With MACE-MPA-0 (machine-learned potential), we obtain for Ag1 Au1 Sc2 (P4/mmm, tetragonal) a shear modulus (Hill average) of 36.57 GPa, a Young's modulus (Hill average) of 94.86 GPa, an elastic constant C11 of 115.0 GPa, an elastic constant C12 of 61.04 GPa, an elastic constant C13 of 60.14 GPa and an elastic constant C33 of 108.4 GPa.
With PET-OMAD-S (machine-learned potential), we obtain for Bi1 Ca1 Mg2 N1 (P4/mmm, tetragonal) a shear modulus (Hill average) of 54.26 GPa, a Young's modulus (Hill average) of 129.6 GPa, an elastic constant C11 of 127.6 GPa, an elastic constant C12 of 57.38 GPa, an elastic constant C13 of 31.51 GPa and an elastic constant C33 of 140.1 GPa.
With MACE-MPA-0 (machine-learned potential), we obtain for CuInAl3GaO8 (R3m) a shear modulus (Hill average) of 67.40 GPa, a Young's modulus (Hill average) of 178.8 GPa, a highest zone-centre vibration of the computed cell of 720.0 cm⁻¹, an energy of mixing from CuInAl4O8 and CuInGa4O8 in the F-43m structure of 2.960 meV/atom, a Poisson's ratio (Hill average) of 0.326 and a longitudinal speed of sound in a polycrystal of 7.114 km/s.
With PET-MAD-S 1.6 (machine-learned potential), we obtain for Mo8 Nb1 Ta1 (P-1, triclinic) a shear modulus (Hill average) of 92.87 GPa, a Young's modulus (Hill average) of 237.2 GPa, a highest zone-centre vibration of the computed cell of 226.3 cm⁻¹, an energy of mixing from TaMo4 and NbMo4 in the I4/m structure of -1.041 meV/atom, a Poisson's ratio (Hill average) of 0.277 and a longitudinal speed of sound in a polycrystal of 5.305 km/s.
With PET-OMAD-S (machine-learned potential), we obtain for HfVW2 (F-43m) a shear modulus (Hill average) of 49.69 GPa, a Young's modulus (Hill average) of 137.6 GPa, an elastic constant C11 of 271.3 GPa, an elastic constant C12 of 161.2 GPa, an elastic constant C44 of 46.40 GPa and a Poisson's ratio (Hill average) of 0.384.
With PBEsol, we obtain for MgS (magnesium sulfide) (F-43m, cubic) a shear modulus (Hill average) of 18.33 GPa, a Young's modulus (Hill average) of 49.79 GPa, an energy relative to the P42/mnm structure of -19.86 meV/atom, a Poisson's ratio (Hill average) of 0.358 and a longitudinal speed of sound in a polycrystal of 6.319 km/s.
With SevenNet-0+D3(BJ) (machine-learned potential), we obtain for LiSr2PO (P4/mmm) a shear modulus (Hill average) of 29.70 GPa, a Young's modulus (Hill average) of 76.35 GPa, an elastic constant C11 of 119.4 GPa, an elastic constant C12 of 40.25 GPa, an elastic constant C13 of 34.99 GPa and an elastic constant C33 of 83.40 GPa.
With SevenNet-0 (machine-learned potential), we obtain for Al2Ga2PAsSb2 (Amm2) a shear modulus (Hill average) of 20.32 GPa, a Young's modulus (Hill average) of 54.22 GPa, a highest zone-centre vibration of the computed cell of 352.1 cm⁻¹, an energy of mixing from Ga4PAsSb2 and Al4PAsSb2 in the Amm2 structure of -7.461 meV/atom, a Poisson's ratio (Hill average) of 0.334 and a Vickers hardness (empirical estimate) of 3.069 GPa.
With PET-OMat-S (machine-learned potential), we obtain for ScInN2 (C2/m) a shear modulus (Hill average) of 104.3 GPa, a Young's modulus (Hill average) of 261.6 GPa, a Poisson's ratio (Hill average) of 0.255, a longitudinal speed of sound in a polycrystal of 7.068 km/s, a transverse speed of sound in a polycrystal of 4.055 km/s and an elastic Debye temperature of 581.0 K.
Calculations on Ag3 Cu3 Pt2 (Fmmm, orthorhombic) with EAM (force field) yield a shear modulus (Hill average) of 49.53 GPa, a Young's modulus (Hill average) of 132.6 GPa, a highest zone-centre vibration of the computed cell of 234.8 cm⁻¹, a Poisson's ratio (Hill average) of 0.339, a longitudinal speed of sound in a polycrystal of 3.936 km/s and a transverse speed of sound in a polycrystal of 1.944 km/s.
Calculations on Al1 B2 Ga1 N4 (Cm, monoclinic) with PET-MAD-S 1.6 (machine-learned potential) yield a shear modulus (Hill average) of 178.9 GPa, a Young's modulus (Hill average) of 440.8 GPa, a Poisson's ratio (Hill average) of 0.232, a Vickers hardness (empirical estimate) of 27.02 GPa, a longitudinal speed of sound in a polycrystal of 10.74 km/s and a transverse speed of sound in a polycrystal of 6.348 km/s.
With PET-MAD-S 1.6 (machine-learned potential), we obtain for Cs2LiIrCl6 (Fm-3m) a shear modulus (Hill average) of 12.18 GPa, a Young's modulus (Hill average) of 31.52 GPa, a Poisson's ratio (Hill average) of 0.294, a longitudinal speed of sound in a polycrystal of 3.089 km/s, a transverse speed of sound in a polycrystal of 1.668 km/s and an elastic Debye temperature of 187.8 K.